First-principles data

Compound & Symmetry & Case & Theory & Remark & Result \\
\hline
wurtzite AlN & No. 186 & $\mathrm{Ca_{Al}}$-$\mathrm{C_{N}}$ complex, global-minimum configuration found for each charge state & HSE06 & its two charges lie on unlike sites or axes; not checked against measurements & transition level ε(0/−1) measured from the VBM 1.37 eV; shift per unit pressure of the (0/-1) defect level measured from the valence band edge, E$_{T}$ − E$_{V}$ 9 meV/GPa; pressure coefficient of E$_{C}$ − ε(0/-1) 35 meV/GPa \\
rs-AlN with 12.5 cation% In and 12.5 cation% Gd & - & fully relaxed, single Al$_{36}$In$_{6}$Gd$_{6}$N$_{48}$ SQS & r2SCAN+rVV10 & - & volume/cation 19.79 Å³ \\
a free-standing (100) film of 6 cation layers cut from α-PbO2-type (Pbcn) TiO2 & - & indexed on a 4.5 × 5.5 × 4.9 Å cell, with 1 HF taken up on each face per 27 Å² cell & LDA on r2SCAN+rVV10 geometries & not checked against measurements; sensitive to the arrangement of H & magnitude of the vacuum potential step across the slab 0.01 eV \\
amorphous In-Ga-Zn oxide (In:Ga:Zn = 3:1:1) & - & O atom (bonded to 3 In; 2.59 Å from the defect) at interstitial H (charge +1; as a hydroxyl; nearest metals In at 2.5 Å, Ga at 2.6 Å, In at 2.7 Å, In at 2.7 Å and In at 2.7 Å) & LAK on r2SCAN geometries & such values missed their lab check; a learned potential made the glass & oxygen-17 quadrupolar coupling C_Q 6.09 MHz \\
germanium dangling bond with two Si back-bonds and one Ge back-bond near the SiO$_{2}$/Si$_{0.5}$Ge$_{0.5}$(001) interface, Si$_{0.5}$Ge$_{0.5}$ relaxed & - & 0.5 Å into the Si0.5Ge0.5 from interface 2, total charge 0, reaction: Ge• + HF → Ge-F + H & RPBE & one path at one site in one model; the released atom ends up bonded, not free; not checked against measurements & energy barrier from the initial state to the transition state 0.94 eV; activation energy of the reverse reaction 1.06 eV; total-energy change from initial to final state -0.13 eV \\
an Al vacancy near the interface of SiO2 on the polar faces of Al0.25Ga0.75N & - & 3.1 Å into the Al0.25Ga0.75N from interface 1, the metal face, (0001), of Al0.25Ga0.75N against SiO2, at a site bonded to 4 N & r²SCAN & one site in one model; the defect moves or rebonds away from this site; not converged with the cell's size; a broken-symmetry spin state; the same calculation in HSE06 missed its lab check & effective correlation energy U_eff at charge state +2 -0.75 eV \\
wurtzite Al0.67Sc0.33N with Zn on 8.33% of the cation sites and Hf on 8.33% of the cation sites & - & stress-free, one quasi-random Al24Sc16Hf4Zn4N48 cell, lowest unconstrained path found for polarization reversal in 48 formula units & PBEsol & not checked against measurements & polarization switching barrier 16.1 meV per formula unit \\
amorphous ternary oxide containing indium and zinc in a mole ratio of 1 to 2 & - & O atom (bonded to 4 In; 2.61 Å from the defect) at interstitial H (charge +1; as a hydroxyl; nearest metals Zn at 2.2 Å, Zn at 2.5 Å, In at 2.6 Å, In at 2.6 Å and In at 2.8 Å) & r²SCAN & not checked against measurements; a learned potential made the glass; without the cell's charged background, about 0.2 eV higher per unit of positive charge; with the core hole its sign may differ & initial-state contribution to the O 1s binding energy shift from the average over O atoms in the defect-free film 0.08 eV; O 1s binding energy shift without final-state effects, relative to the same atom in the absence of the defect 0.14 eV \\
bixbyite O$_{3}$Y$_{2}$ & - & $\mathrm{Sn_{i}}$ migration, path: the lowest for long-range travel, charge +4 & PBEsol & not checked against measurements & migration barrier 1.71 eV; volume of migration, defined as +∂E$_{m}$/∂p 7.5 Å³; strain derivative of the migration barrier for biaxial strain in the (001) plane (tensile positive), minimum over orientations -293 meV/%; highest slope of migration energy vs. tensile biaxial strain in the (001) plane among hop orientations 73 meV/%; minimum strain derivative of the migration barrier over orientations, uniaxial stress along [110] (tensile strain positive) -213 meV/%; largest (most positive) strain coefficient of the migration energy among orientations, under uniaxial tension along [110] 120 meV/% \\
orthorhombic N$_{2}$OSi$_{2}$ & No. 36 & $\mathrm{Sc_{Si}}$ defect, global-minimum configuration found for each charge state & HSE06 & the supercell may bias an open shell's anisotropy; not checked against measurements & ΔE^f (q = 0, hydrostatic, ΔV/V$_{0}$ = -1.5%) 156 meV; ΔE^f (q = 0, hydrostatic, ΔV/V$_{0}$ = +1.5%) -177 meV; formation energy at -2% (001) biaxial strain relative to the unstrained crystal, q = 0 303 meV; formation energy at +2% (001) biaxial strain relative to the unstrained crystal, q = 0 -491 meV; formation energy relative to the unstrained crystal at -1% strain under [100] uniaxial stress, defect charge 0 120 meV; formation energy relative to the unstrained crystal at +1% strain under [100] uniaxial stress, defect charge 0 -133 meV \\
S diffusion along the coincidence interface of Cu(111) with N-terminated wurtzite AlN(000-1) & - & matched at 13:9 surface cells, rotated by 13.9°, AlN strained by -2.2% and -2.2% & r²SCAN & this method missed its lab check; an idealized interface; the cell's two interfaces act on each other across the thin layer & ΔE$_{sub}$ of S relative to the most stable S state there 0.01 eV; ΔE(S_Cu–V_Cu) vs. the lowest-energy S configuration there 0.15 eV; energy of the S interstitial/interstitialcy relative to the lowest-energy S configuration there 0.00 eV \\
bare silicon (001) surface with a 2×1 reconstruction & - & band of the scissor of GeH2 bonded to two Ge (mixed with the scissor of GeH2 bonded to Ge; one mode per cell) at the reacting site after the step Ge2H6(g) → Ge2H5* + H* (at the two atoms of one dimer (bare Ge and bare Ge)), 2.4 nm² supercell & rev-vdW-DF2 & the product may have lower forms & harm. freq. 816 1/cm \\
ferroelectric orthorhombic HfO$_{2}$ & - & $\mathrm{In_{Hf}}$ defect, charge -2, spin 1/2, about C1 symmetry, nucleus: O with 3 Hf at 2.10 to 2.17 Å and 1 In at 2.26 Å, 2.26 Å from the atom with the most spin & HSE06 & this charge is never the stable one; the electron may be partly the host's own & ¹⁷O isotropic hyperfine coupling constant -86.5 MHz; anisotropic ¹⁷O hyperfine coupling constant b (A∥ = a + 2b) -5.47 MHz; C$_{Q}$(¹⁷O) -0.99 MHz; asymmetry of the EFG tensor 0.46; local spin population from Voronoi analysis 0.056 electrons; N$_{s}$↑ − N$_{s}$↓ in the atom's PAW sphere 0.009 electrons \\
a shorted capacitor of polar (Pca21) ZrO2 (111) between Ru(0001) electrodes & - & 6 cation planes thick, hcp Ru strained to fit the film, abrupt single-domain model, polarization counted from cubic fluorite, with 1/2 O removed and 1/2 F added for each outermost cation at its top interface, polarized away from the top interface & r2SCAN+rVV10 & not checked against measurements & bulk-normalized out-of-plane polarization at the film's midplane 118 % \\
Si$_{0.5}$Ge$_{0.5}$(100)-(2×1):Cl (one Cl per dimer atom) & - & etch step (*Ge)2SiCl2 + Cl2(g) → (*Ge)SiCl3 + *GeCl (Cl2 breaking the Si-Ge back bond; once the site has reacted with 1 Cl2), site: Si, initial bonds: Cl 2.03 Å, Cl 2.09 Å, Ge 2.37 Å, Ge 2.43 Å, bond broken: 2.43 Å, cell area: 1.22 nm² & HSE06-D3(BJ)//r2SCAN+rVV10 & includes the strain of a crowded layer; its k-points omit Γ, so the gap may be too wide; one random arrangement of the alloy & calculated pre-reaction bandgap of the thin slab with surface states 1.89 eV; HOMO level of the slab before the etch step (E$_{vac}$ = 0) -6.58 eV; LUMO level of the slab before the etch step (E$_{vac}$ = 0) -4.69 eV; calculated thin-slab band gap including surface states at the transition state 1.66 eV; calculated energy gap E$_{g}$ of the thin slab with its surface states after reaction, before product desorption 1.98 eV \\
tetragonal Al$_{2}$Cu & No. 140 & Si randomly substituted for Al, concentration 4% on the aluminum sublattice, 2.9 per 100 sites overall & PBEsol & - & shortest Si–Si distance 3.24 Å; closest Si···Cu contact 2.47 Å; closest Si···Al contact 2.55 Å; shortest Cu–Cu distance 2.37 Å; closest Cu···Al contact 2.50 Å; shortest Al–Al distance 2.68 Å \\
O-capped TiN(111), 1 ML O at next-layer N sites, H on one O in three & - & band of the O-H stretch of OH bonded to three Ti (3 modes per cell) at the reacting site before the step O-H* + MoO2Cl2 → O-MoO2Cl* + HCl, 0.9 nm² supercell & r2SCAN+rVV10 & an idealized termination & avg. bond length (stretching bonds) 0.963 Å; longitudinal interatomic force constant (Cartesian IFC) of the bond 49.0 eV/Å² \\
wurtzite OZn & - & $\mathrm{Al_{Zn}}$-$\mathrm{Ag_{Zn}}$ complex, +1 charge state, S = 1/2, symmetry close to C1 & r2SCAN on HSE06 geometries & - & total silver spin population 0.35 electrons; total aluminum spin population 0.00 electrons; total oxygen spin population 0.59 electrons; total zinc spin population 0.06 electrons \\
interstitial O near the interface of amorphous HfO2 on amorphous InGa3Zn2O8 & - & 0.7 Å into the amorphous HfO2 from interface 1, bonded to 1 O at charge +2, bonded to 2 Hf + 2 Zn at charge -2 & HSE06 & one site in one model & net magnetic moment (spin only) in charge state -2 0.00 μ_B; O–Zn bond length, the shortest bond of the O atom, in charge state -2 1.929 Å; Q(O) from IAO analysis, charge state -2 -1.07 e \\
polar orthorhombic (Pca21) HfO2 with Al on 12.5% of the cation sites, Si on 6.25% of the cation sites and compensating vacancies on 3.12% of the O sites & - & stress-free, one quasi-random Hf26Al4Si2O62 cell, lowest unconstrained path found for polarization reversal in 32 formula units & r2SCAN+rVV10 & not checked against measurements; the saddle is unconfirmed; may be too low & polarization switching barrier 37.6 meV per formula unit \\
first intermediate in the aqueous cleavage of the Si-Si bond of SiH3-SiH3 (a cluster model of silicon) by water & - & 6 further explicit waters, in pure water, associative path; at this point: adduct & ωB97M-V/SMD//B3LYP-D4 & - & Si(central)–Si(leaving) Wiberg index 0.97; IAO charge on the central Si atom 0.52 e; IAO charge on the leaving Si 0.32 e; Wiberg bond order (WBO) of the new silicon–oxygen bond 0.32 \\
SiO2 on Si(001) (model 3) & - & O atom (bonded to 2 Si at 1.62 to 1.64 Å with an angle of 146°; 4.3 Å from the defect's centre; 0.5 Å into the amorphous SiO2 from the interface) at a Si vacancy with added 2 H (charge -1; spin moment 1 μB; 3.4 Å into the Si from the interface) in a stack & PBEsol ΔSCF on HSE06 geometries & atoms' shifts narrowly missed their lab check; one small model of the interface; the mean of any spin-split line & O 1s chemical shift from the average binding energy in the bulk-like region of the amorphous SiO$_{2}$ in the absence of the defect -1.13 eV \\
gas-phase reaction Nb(CH3)3Cl2 → Nb(CH3)3Cl + Cl & - & - & a collision-limit estimate on CCSD(T)//PBE0-D3(BJ) with Lindemann falloff & not checked against measurements & log10 of the upper-bound first-order rate constant (s⁻¹) at 300 °C under 100 Pa of N$_{2}$ -16.1 \\
the gas-phase protolysis TaHCp2Cl2 + HCl → TaCp2Cl3 + H2 & - & - & PBE0-D3(BJ)//ωB97X-D3(BJ) & the same calculation in ωB97M-V missed its lab check on transition metals' reaction enthalpies & enthalpy of reaction at 298 K -31.7 kJ/mol \\
CH$_{3}$O adsorbed on (111)-oriented iridium after prior adsorption of 1.9 C₅H₅ groups per nm² & - & 1.61 nm² surface supercell & RPBE//rev-vdW-DF2 & the same calculation in rev-vdW-DF2 missed its lab check on clean surfaces; the layer has a lower arrangement that the search missed & energy of formation from CH$_{4}$(g), H$_{2}$O(g) and H$_{2}$(g) 2.03 eV \\
In on Al's site near the interface of amorphous Al2O3 on amorphous InGa3Zn2O8 & - & 2.3 Å into the amorphous Al2O3 from interface 2, at a site bonded to 4 O & HISS & one site in one model; a metastable level in HSE06; the same calculation in HSE06 missed its lab check & (+1/0) charge transition level above the VBM of amorphous InGa$_{3}$Zn$_{2}$O$_{8}$ 1.56 eV \\
a-InGaZnO (In:Ga:Zn = 3:1:2) & - & Zn atom (neighbours O at 1.88, 1.92 and 1.94 Å; H at 1.85 Å; nearest metal Ga at 2.88 Å; 1.85 Å from the defect) at an O vacancy holding one H (charge +1; as H on metal; the missing O was bonded to 1 In and 2 Zn; nearest metals Zn at 1.9 Å, Zn at 2.0 Å, In at 2.1 Å, In at 3.3 Å and Ga at 3.4 Å) & r2SCAN ΔSCF & not checked against measurements; a learned potential made the glass; without the cell's charged background, about 0.2 eV higher per unit of positive charge & Zn 2p core-level shift (CLS) from the mean Zn binding energy in the pristine film 0.40 eV \\
bare Mo(110) surface & - & band of the rock of CH3 bonded to three Mo (mixed with the symmetric Mo-C stretch of CH3 bonded to three Mo; the lower in wavenumber of 2 such; one mode per cell) at the reacting site after the step NMe2* → NMe* + CH3* (earlier: NMe2 is adsorbed alone), 1.1 nm² supercell & r2SCAN+rVV10 & not checked against measurements; the product may have lower forms & infrared intensity I$_{⊥}$ (per cell, field perpendicular to the surface plane) 0.0 km/mol \\
O-for-N substitution at a threefold N bonded to two Si and one Al, close to the interface between Si$_{3}$N$_{4}$ and the polar faces of Al$_{0.25}$Ga$_{0.75}$N & - & within amorphous Si$_{3}$N$_{4}$, 1.1 Å from interface 1 (Al$_{0.25}$Ga$_{0.75}$N (0001), metal face, against Si$_{3}$N$_{4}$) & HISS & one site in one model; shallow levels aren't counted & defect charge q stable over the whole Al$_{0.25}$Ga$_{0.75}$N bandgap 0.00 e \\
monoclinic ZrO2 & P21/c & Al on Zr's site next to C on O's site, charge 0, spin 1/2, on the O site with 3 Zr at a mean 2.09 Å, about C1 symmetry, nucleus: O with 4 Zr at 2.12 to 2.37 Å, 2.84 Å from the atom with the most spin & PBEsol on HSE06 geometries & this charge is never the stable one & ¹⁷O isotropic hyperfine coupling constant -9.09 MHz; anisotropic ¹⁷O hyperfine coupling constant b (A∥ = a + 2b) -2.65 MHz; C$_{Q}$(¹⁷O) -1.06 MHz; local spin population from Voronoi analysis 0.021 electrons \\
Pt(CH$_{2}$CHCH$_{2}$)$_{2}$* → Pt(CH$_{2}$CHCH$_{2}$)(CH$_{2}$CHCH)* + H* elementary reaction on Si-terminated PtSi ((011) facet, axes b < a < c) with an Pt precoverage of 17.7 per nm² & - & 1.58 nm² surface supercell & harmonic transition-state theory on r2SCAN+rVV10//rev-vdW-DF2 & the same calculation in rev-vdW-DF2 missed its lab check on clean surfaces' barriers; the surface itself rearranges; DFT didn't follow the whole path; may be too fast, as any rise to the separated fragments isn't counted & log10 k$_{fwd}$ (s⁻¹) at 200 °C -0.2; log10 k$_{fwd}$ (s⁻¹) at 300 °C 2.1; log10 k$_{fwd}$ (s⁻¹) at 400 °C 3.6 \\
low-cristobalite SiO$_{2}$(101) (single-silanol coverage: 4.9 nm⁻²) & - & band of the O-H stretch of weakly hydrogen-bonded OH bonded to Si (one mode per cell) at the reacting site after the step Ga-O-H* + HfCl4 → Ga-O-HfCl3* + HCl (earlier: GaMe3 binds at O-H and loses Me as CH4, then H2O replaces the grafted group's Me with OH, releasing CH4 (twice)), 1.6 nm² supercell & rev-vdW-DF2 & the product may have lower forms & avg. bond length (stretching bonds) 0.978 Å \\